When 2H-WTe2 in P63/mmc (temperature: 900, carriers: electrons, doping: 19) is calculated with DFT (r2SCAN), the thermoelectric power factor (PF) anisotropy ratio, best/worst axis, with electron doping optimised for the best axis (AMSET, T = 900 K) is 4.3, the maximum n-type thermoelectric figure of merit at 900 K for an assumed κL is 4.14, the electron deformation potential is 2.2 eV and the electronic relative permittivity εel provided to AMSET is 14.4.